{"formula": "BiLiNb2O6", "sg": "P4/mmm, No. 123", "xc": "revPBE", "remark": "doubtful: it includes the strain energy of another functional's geometry", "ΔH_f [eV per atom]": -2.03}
{"formula": "IrPtSi2", "sg": "Pmm2, No. 25", "xc": "DFT (PBEsol)", "ΔH_f [eV per atom]": -0.63}
{"formula": "AlFeLa2O6", "sg": "P4/mmm, No. 123", "xc": "DFT (r2SCAN)", "remark": "doubtful: it includes the strain energy of another functional's geometry", "ΔH_f [eV per atom]": -3.15}
{"formula": "MgSSeSn", "sg": "R3m, No. 160", "xc": "DFT (PBE)", "ΔH_f [eV per atom]": -0.80}
{"formula": "AsB2N", "sg": "P-6m2, No. 187", "xc": "rev-vdW-DF2", "ΔH_f [eV per atom]": 0.69}
{"formula": "GePt2Si", "sg": "Pmc21, No. 26", "xc": "DFT (PBE)", "ΔH_f [eV per atom]": -0.55}
{"formula": "HfMg2", "sg": "Fd-3m", "xc": "r²SCAN+rVV10", "remark": "doubtful: it includes the strain energy of another functional's geometry", "ΔH_f [eV per atom]": 0.25}
{"formula": "Cu5LuNi4Zn2", "sg": "P4/mbm, No. 127", "xc": "DFT (PBE)", "ΔH_f [eV per atom]": -0.18}
{"formula": "CN3Ti4", "sg": "Pm-3m, No. 221", "xc": "TPSS", "ΔH_f [eV per atom]": -1.65}
{"formula": "AlCuSSe", "sg": "Cc, No. 9", "xc": "DFT (PBE)", "ΔH_f [eV per atom]": -0.73}
{"formula": "Li4O4V", "sg": "I-4, No. 82", "xc": "DFT (PBE)", "remark": "doubtful: it includes the strain energy of another functional's geometry", "ΔH_f [eV per atom]": -2.10}
{"formula": "ScGeInTe4", "sg": "I-4m2", "xc": "rev-vdW-DF2", "remark": "doubtful: it includes the strain energy of another functional's geometry", "ΔH_f [eV per atom]": -0.42}